Simulation summary

Ag substituting for Ru at the Σ3 (112)[1-10] symmetric tilt grain boundary in RuAl with the CsCl structure, areal solute density 1/0.87 nm⁻²
functional: PBEsol
remark: not checked against measurements
ΔE$_{seg}$ for the lowest-energy segregation site, bulk RuAl substitutional reference (negative = attractive): -0.07 eV